First-principles data

1. amorphous HfO2 with 6.7 OH per nm², HfCl4 adsorbed on a full inhibitor layer of FC6H4NH2 (bound by FC6H4NH2 + OH* → C6H5NF* + H2O; 3.3 per nm²), less one molecule per cell,, 1.19 nm² cell: optB88-vdW//r2SCAN+rVV10 (remark: not checked against measurements; includes a rearrangement of the surface; one patch of a glass that a learned potential made) E_ads of the molecule (negative = bound) -2.57 eV
2. clean TiN(100), reaction [C4H9S]* + Ru(acac)2(CO)2 → [C4H9S]Ru(acac)2(CO)* + CO (Ru(acac)2(CO)2 = bis(acetylacetonato)dicarbonylruthenium) at a full inhibitor layer of butanethiol (bound by BuSH → C4H9S* + ½ H2; 5.6 per nm²), at a gas pressure of 10 Pa, in a 1.78 nm² simulation cell: transition-state theory on rev-vdW-DF2//r2SCAN+rVV10 (remark: not checked against measurements; from a constrained structure, not a true saddle; the reference layer relaxed to a lower form; with estimated vibrations) log10 of the surface reaction rate constant relative to the adsorbed state, k in s⁻¹, T = 250 °C -57.1